DFT results

crystal & system & method & remark & ¹¹⁵In Fermi contact hyperfine coupling [MHz] & ¹¹⁵In HFCC (smallest-magnitude principal component) [MHz] & principal hyperfine parameter Aii of ¹¹⁵In (second largest in magnitude) [MHz] & largest-magnitude eigenvalue of the In-115 hyperfine matrix [MHz] \\
\hline
amorphous indium gallium zinc oxide with an atomic ratio of In:Ga:Zn = 2:1:1 & In atom (neighbours O at 2.10, 2.12, 2.15, 2.30 and 2.44 Å; nearest metal Ga at 3.16 Å; 4.57 Å from the defect) at an O vacancy (charge +1; the missing O was bonded to 1 In, 1 Ga and 1 Zn; nearest metals Ga at 1.7 Å, In at 1.9 Å, Zn at 2.0 Å, Ga at 3.2 Å and Zn at 3.5 Å) & r2SCAN & not checked against measurements; a learned potential made the glass; this method's Ga and In couplings were 30 to 70% too small in two measured radicals; the isotropic part lacks core polarization; this form is never the stable one in HSE06 & 155 & 148 & 149 & 167 \\
amorphous In-Ga-O with In:Ga = 1:5 & In atom (neighbours O at 2.08, 2.11, 2.18, 2.18 and 2.35 Å; H at 2.00 Å; nearest metal Ga at 3.08 Å; 2.0 Å from the defect) at an O vacancy holding two H (charge +1; as two H on metals; the missing O was bonded to 1 In and 3 Ga; nearest metals Ga at 2.1 Å, Ga at 2.3 Å, In at 2.3 Å, Ga at 2.9 Å and In at 3.6 Å) & LAK on r2SCAN geometries & a learned potential made the glass; the structure isn't a minimum in HSE06; the isotropic part lacks core polarization; this form is never the stable one in HSE06 & 20.4 & 18.4 & 19.1 & 23.7 \\
amorphous In-Ga-O with In:Ga = 1:1 & In atom (neighbours O at 2.09, 2.11, 2.11, 2.19 and 2.34 Å; nearest metal In at 3.05 Å; 2.17 Å from the defect) at an O vacancy (charge +1; the missing O was bonded to 2 In and 1 Ga; nearest metals Ga at 2.0 Å, In at 2.1 Å, In at 2.2 Å, Ga at 3.7 Å and In at 3.7 Å) & LAK on r2SCAN geometries & not checked against measurements; a learned potential made the glass; the isotropic part lacks core polarization; this form is never the stable one in HSE06 & 430 & 408 & 408 & 474 \\
amorphous indium gallium zinc oxide with an atomic ratio of In:Ga:Zn = 4:1:1 & In atom (neighbours O at 2.11, 2.15, 2.16, 2.17 and 2.20 Å; nearest metal Ga at 3.22 Å; 6.38 Å from the defect) at an O vacancy holding one H (charge 0; as H on metal; the missing O was bonded to 2 In, 1 Ga and 1 Zn; nearest metals Zn at 2.0 Å, In at 2.3 Å, In at 2.3 Å, Ga at 2.3 Å and Ga at 3.3 Å) & HSE06 on r2SCAN geometries & not checked against measurements; a learned potential made the glass; it may ionize in a larger cell; this method's Ga and In couplings were 30 to 70% too small in two measured radicals; the isotropic part lacks core polarization; this form is never the stable one in HSE06 & 125 & 122 & 122 & 130 \\
amorphous In-Zn-O with In:Zn = 1:2 & In atom (neighbours O at 2.06, 2.08, 2.15, 2.18 and 2.40 Å; nearest metal Zn at 3.03 Å; 3.04 Å from the defect) at interstitial H (charge 0; as H on metal; nearest metals Zn at 2.2 Å, In at 2.5 Å, In at 2.6 Å, In at 2.9 Å and Zn at 3.0 Å) & LAK on r2SCAN geometries & a learned potential made the glass; the structure isn't a minimum in HSE06; the isotropic part lacks core polarization; this form is never the stable one in HSE06 & -45.3 & -44.0 & -44.9 & -47.1 \\
amorphous InGaZnO₄ & In atom (neighbours O at 2.05, 2.12, 2.14 and 2.22 Å; nearest metal Zn at 3.01 Å; 1.94 Å from the defect) with the most spin in its sphere at an O vacancy (charge +1; the missing O was bonded to 3 In; nearest metals In at 1.9 Å, In at 2.0 Å, In at 2.2 Å, Zn at 3.1 Å and In at 3.2 Å) & HSE06 on r2SCAN geometries & not checked against measurements; a learned potential made the glass; it may ionize in a larger cell; this method's Ga and In couplings were 30 to 70% too small in two measured radicals; the isotropic part lacks core polarization; this form is never the stable one in HSE06 & 3091 & 3020 & 3025 & 3228 \\
amorphous In-Zn-O with In:Zn = 5:1 & In atom (neighbours O at 2.06, 2.10, 2.11 and 2.12 Å; H at 2.41 Å; nearest metal In at 3.48 Å; 2.41 Å from the defect) at an O vacancy holding two H (charge +1; as two H on metals; the missing O was bonded to 3 In; nearest metals In at 2.1 Å, In at 2.1 Å, In at 2.2 Å, Zn at 3.3 Å and Zn at 3.4 Å) & r2SCAN & a learned potential made the glass; the structure isn't a minimum in HSE06; this method's Ga and In couplings were 30 to 70% too small in two measured radicals; the isotropic part lacks core polarization; this form is never the stable one in HSE06 & -111 & -104 & -113 & -115 \\
amorphous In-Ga-Zn oxide (In:Ga:Zn = 4:2:3) & In atom (neighbours O at 2.10, 2.12, 2.19, 2.22 and 2.26 Å; H at 2.01 Å; nearest metal Zn at 3.03 Å; 2.01 Å from the defect) at interstitial H (charge 0; as H on metal; nearest metals In at 2.0 Å, In at 2.2 Å, Ga at 2.3 Å, In at 2.5 Å and In at 3.3 Å) & r2SCAN & a learned potential made the glass; this method's Ga and In couplings were 30 to 70% too small in two measured radicals; the isotropic part lacks core polarization; this form is never the stable one in HSE06 & -49.1 & 5.0 & -75.5 & -76.9 \\
amorphous indium gallium zinc oxide with an atomic ratio of In:Ga:Zn = 1:1:4 & In atom (neighbours O at 2.03, 2.03, 2.08 and 2.12 Å; nearest metal Zn at 3.13 Å; 2.14 Å from the defect) at an O vacancy (charge +1; the missing O was bonded to 1 In and 3 Zn; nearest metals Zn at 1.7 Å, Zn at 1.9 Å, In at 2.1 Å, Zn at 2.5 Å and Ga at 3.6 Å) & HSE06 on r2SCAN geometries & not checked against measurements; a learned potential made the glass; it may ionize in a larger cell; this method's Ga and In couplings were 30 to 70% too small in two measured radicals; the isotropic part lacks core polarization; this form is never the stable one in HSE06 & 426 & 398 & 403 & 478 \\
amorphous indium gallium zinc oxide with an atomic ratio of In:Ga:Zn = 2:1:3 & In atom (neighbours O at 2.09, 2.11, 2.11, 2.14 and 2.22 Å; nearest metal Zn at 3.15 Å; 2.44 Å from the defect) at an O vacancy (charge +1; the missing O was bonded to 2 In, 1 Ga and 1 Zn; nearest metals In at 2.4 Å, In at 2.4 Å, Zn at 2.5 Å, Ga at 2.7 Å and Ga at 3.2 Å) & LAK on r2SCAN geometries & not checked against measurements; a learned potential made the glass; it may ionize in a larger cell; the isotropic part lacks core polarization; this form is never the stable one in HSE06 & 155 & 150 & 151 & 163 \\
amorphous indium gallium zinc oxide with an atomic ratio of In:Ga:Zn = 3:1:2 & In atom (neighbours O at 2.12, 2.17, 2.18, 2.22, 2.29 and 2.56 Å; nearest metal Zn at 3.09 Å; 3.07 Å from the defect) at interstitial H (charge 0; as H on metal; nearest metals In at 2.4 Å, Zn at 2.7 Å, Zn at 2.8 Å, Zn at 3.0 Å and In at 3.1 Å) & LAK on r2SCAN geometries & a learned potential made the glass; the structure isn't a minimum in HSE06; the isotropic part lacks core polarization; this form is never the stable one in HSE06 & -28.0 & -27.1 & -27.8 & -29.0 \\
amorphous indium gallium zinc oxide with an atomic ratio of In:Ga:Zn = 1:2:1 & In atom (neighbours O at 2.07, 2.09, 2.11, 2.15 and 2.34 Å; nearest metal Ga at 3.10 Å; 6.45 Å from the defect) at an O vacancy holding one H (charge 0; as H on metal; the missing O was bonded to 1 In and 2 Ga; nearest metals Ga at 1.9 Å, Ga at 1.9 Å, Zn at 3.0 Å, Ga at 3.1 Å and Ga at 3.2 Å) & HSE06 on r2SCAN geometries & not checked against measurements; a learned potential made the glass; this method's Ga and In couplings were 30 to 70% too small in two measured radicals; the isotropic part lacks core polarization; this form is never the stable one in HSE06 & 205 & 188 & 190 & 238 \\
amorphous indium gallium zinc oxide with an atomic ratio of In:Ga:Zn = 2:3:1 & In atom (neighbours O at 2.08, 2.20, 2.25, 2.32, 2.33 and 2.34 Å; nearest metal Ga at 3.04 Å; 4.57 Å from the defect) at an O vacancy (charge +1; the missing O was bonded to 2 In and 2 Ga; nearest metals Ga at 1.9 Å, In at 2.3 Å, Ga at 2.5 Å, In at 2.8 Å and In at 3.6 Å) & HSE06 on r2SCAN geometries & not checked against measurements; a learned potential made the glass; it may ionize in a larger cell; this method's Ga and In couplings were 30 to 70% too small in two measured radicals; the isotropic part lacks core polarization; this form is never the stable one in HSE06 & 60.7 & 59.9 & 60.0 & 62.3 \\
amorphous In-Ga-O with In:Ga = 1:2 & In atom (neighbours O at 2.13, 2.17, 2.18, 2.26, 2.26 and 2.38 Å; nearest metal Ga at 3.31 Å; 4.84 Å from the defect) at an O vacancy holding one H (charge 0; as H on metal; the missing O was bonded to 1 In and 2 Ga; nearest metals Ga at 1.6 Å, Ga at 1.7 Å, In at 2.9 Å, Ga at 3.1 Å and Ga at 3.2 Å) & r2SCAN & not checked against measurements; a learned potential made the glass; this method's Ga and In couplings were 30 to 70% too small in two measured radicals; the isotropic part lacks core polarization; this form is never the stable one in HSE06 & 101 & 98.0 & 98.0 & 107 \\
amorphous indium gallium zinc oxide with an atomic ratio of In:Ga:Zn = 2:1:2 & In atom (neighbours O at 2.13, 2.16, 2.19, 2.25, 2.26 and 2.38 Å; nearest metal Zn at 3.10 Å; 4.49 Å from the defect) at an O vacancy (charge +1; the missing O was bonded to 2 In, 1 Ga and 1 Zn; nearest metals Ga at 1.8 Å, Zn at 1.9 Å, In at 2.7 Å, In at 2.8 Å and Zn at 3.3 Å) & HSE06 on r2SCAN geometries & not checked against measurements; a learned potential made the glass; this method's Ga and In couplings were 30 to 70% too small in two measured radicals; the isotropic part lacks core polarization; this form is never the stable one in HSE06 & 79.6 & 78.0 & 78.1 & 82.8 \\
amorphous In-Zn-O with In:Zn = 1:3 & In atom (neighbours O at 2.09, 2.09, 2.18, 2.20 and 2.22 Å; nearest metal Zn at 2.96 Å; 4.6 Å from the defect) at interstitial H (charge 0; as H on metal; nearest metals Zn at 1.6 Å, Zn at 1.7 Å, Zn at 2.8 Å, In at 2.9 Å and Zn at 3.4 Å) & HSE06 on r2SCAN geometries & a learned potential made the glass; the structure isn't a minimum in HSE06; this method's Ga and In couplings were 30 to 70% too small in two measured radicals; the isotropic part lacks core polarization; this form is never the stable one in HSE06 & -45.1 & -44.6 & -44.8 & -46.0 \\
amorphous In-Ga-O with In:Ga = 2:1 & In atom (neighbours O at 2.09, 2.09, 2.13, 2.20, 2.37 and 2.38 Å; nearest metal Ga at 3.25 Å; 2.84 Å from the defect) at interstitial H (charge 0; as H on metal; nearest metals In at 2.1 Å, Ga at 2.7 Å, In at 2.8 Å, In at 3.2 Å and Ga at 3.2 Å) & r2SCAN & a learned potential made the glass; the structure isn't a minimum in HSE06; this method's Ga and In couplings were 30 to 70% too small in two measured radicals; the isotropic part lacks core polarization; this form is never the stable one in HSE06 & -50.2 & -45.0 & -52.3 & -53.4 \\
amorphous indium gallium zinc oxide with an atomic ratio of In:Ga:Zn = 3:1:1 & In atom (neighbours O at 2.13, 2.13, 2.16, 2.22, 2.23 and 2.28 Å; nearest metal Zn at 3.03 Å; 5.09 Å from the defect) at an O vacancy (charge +1; the missing O was bonded to 4 In; nearest metals In at 1.9 Å, In at 2.1 Å, In at 2.3 Å, In at 2.8 Å and Zn at 3.8 Å) & r2SCAN & not checked against measurements; a learned potential made the glass; the structure isn't a minimum in HSE06; this method's Ga and In couplings were 30 to 70% too small in two measured radicals; the isotropic part lacks core polarization; this form is never the stable one in HSE06 & 69.9 & 67.2 & 67.2 & 75.2 \\
amorphous indium gallium zinc oxide with an atomic ratio of In:Ga:Zn = 5:1:3 & In atom (neighbours O at 2.07, 2.07, 2.09 and 2.17 Å; nearest metal Zn at 3.00 Å; 1.93 Å from the defect) at an O vacancy (charge +1; the missing O was bonded to 4 In; nearest metals In at 1.9 Å, In at 2.1 Å, In at 2.1 Å, In at 2.5 Å and Zn at 3.2 Å) & HSE06 on r2SCAN geometries & not checked against measurements; a learned potential made the glass; the structure isn't a minimum in HSE06; it may ionize in a larger cell; this method's Ga and In couplings were 30 to 70% too small in two measured radicals; the isotropic part lacks core polarization; this form is never the stable one in HSE06 & 863 & 829 & 830 & 929 \\
amorphous In2O3 & In atom (neighbours O at 2.07, 2.14, 2.24, 2.24, 2.26 and 2.33 Å; nearest metal In at 3.20 Å; 5.22 Å from the defect) at an O vacancy (charge +1; the missing O was bonded to 3 In; nearest metals In at 2.0 Å, In at 2.1 Å, In at 2.5 Å, In at 3.4 Å and In at 3.7 Å) & HSE06 on r2SCAN geometries & not checked against measurements; a learned potential made the glass; this method's Ga and In couplings were 30 to 70% too small in two measured radicals; the isotropic part lacks core polarization; this form is never the stable one in HSE06 & 53.1 & 51.4 & 51.5 & 56.3 \\
amorphous indium gallium zinc oxide with an atomic ratio of In:Ga:Zn = 1:4:1 & In atom (neighbours O at 2.05, 2.08, 2.11, 2.19 and 2.27 Å; nearest metal Ga at 2.92 Å; 3.87 Å from the defect) at an O vacancy (charge +1; the missing O was bonded to 3 Ga; nearest metals Ga at 1.8 Å, Ga at 2.0 Å, Ga at 2.2 Å, Ga at 3.1 Å and Zn at 3.1 Å) & r2SCAN & not checked against measurements; a learned potential made the glass; it may ionize in a larger cell; this method's Ga and In couplings were 30 to 70% too small in two measured radicals; the isotropic part lacks core polarization; this form is never the stable one in HSE06 & 212 & 210 & 210 & 217 \\
amorphous indium gallium zinc oxide with an atomic ratio of In:Ga:Zn = 1:3:2 & In atom (neighbours O at 2.08, 2.13 and 2.13 Å; nearest metal Ga at 3.01 Å; 1.65 Å from the defect) with the most spin in its sphere at an O vacancy (charge +1; the missing O was bonded to 2 In, 1 Ga and 1 Zn; nearest metals In at 1.7 Å, Ga at 1.8 Å, Zn at 2.6 Å, In at 2.6 Å and Ga at 3.7 Å) & HSE06 on r2SCAN geometries & not checked against measurements; a learned potential made the glass; this method's Ga and In couplings were 30 to 70% too small in two measured radicals; the isotropic part lacks core polarization; this form is never the stable one in HSE06 & 3175 & 3074 & 3080 & 3370 \\
amorphous In-Ga-Zn oxide (In:Ga:Zn = 1:1:2) & In atom (neighbours O at 2.13, 2.16, 2.18, 2.18 and 2.23 Å; nearest metal Zn at 2.92 Å; 2.5 Å from the defect) at an O vacancy (charge +1; the missing O was bonded to 2 In and 2 Zn; nearest metals In at 2.0 Å, Zn at 2.0 Å, In at 2.5 Å, Zn at 2.6 Å and Zn at 3.5 Å) & HSE06 on r2SCAN geometries & not checked against measurements; a learned potential made the glass; this method's Ga and In couplings were 30 to 70% too small in two measured radicals; the isotropic part lacks core polarization; this form is never the stable one in HSE06 & -20.4 & -18.2 & -21.2 & -21.8 \\
amorphous indium gallium zinc oxide with an atomic ratio of In:Ga:Zn = 3:2:1 & In atom (neighbours O at 2.10, 2.12, 2.12, 2.17 and 2.19 Å; nearest metal Ga at 3.00 Å; 3.94 Å from the defect) at an O vacancy (charge +1; the missing O was bonded to 1 In, 1 Ga and 2 Zn; nearest metals Ga at 1.9 Å, Zn at 2.2 Å, Zn at 2.2 Å, In at 2.4 Å and In at 3.5 Å) & r2SCAN & not checked against measurements; a learned potential made the glass; it may ionize in a larger cell; this method's Ga and In couplings were 30 to 70% too small in two measured radicals; the isotropic part lacks core polarization; this form is never the stable one in HSE06 & 126 & 124 & 124 & 131 \\
amorphous In-Ga-O with In:Ga = 3:1 & In atom (neighbours O at 2.07, 2.13, 2.15, 2.21, 2.27 and 2.43 Å; nearest metal Ga at 2.94 Å; 4.46 Å from the defect) at an O vacancy holding one H (charge 0; as H on metal; the missing O was bonded to 2 In and 1 Ga; nearest metals In at 2.0 Å, In at 2.1 Å, In at 3.4 Å, In at 3.5 Å and In at 3.7 Å) & HSE06 on r2SCAN geometries & not checked against measurements; a learned potential made the glass; this method's Ga and In couplings were 30 to 70% too small in two measured radicals; the isotropic part lacks core polarization; this form is never the stable one in HSE06 & 39.9 & 38.2 & 38.7 & 42.7 \\